Calculated properties

Q: What does r2SCAN give for FeCo4 (I4/m)?
A: The bulk modulus B_0 is 202 GPa.

Task: estimate the r2SCAN result for Ag2Ir2O7 (Fd-3m) (remark: the magnetic order is undecided).
Answer: largest atomic magnetic moment 0.23 μ_B, magnetic polarization J 0.12 T, spin polarization ratio at the Fermi energy (absolute value) 22 % and energy change from FM to the most stable non-FM ordering 1 meV per magnetic atom

Task: estimate the r2SCAN+rVV10 result for monoclinic Cs2RbBi2Ta3O12 (P2_1/m, monoclinic).
Answer: average volume per atom 19 Å3/atom

Q: What does r2SCAN+rVV10 give for tetragonal Ca4SiTe2 (I-42d, tetragonal)?
A: The magnetization M is 0.0 μB/atom.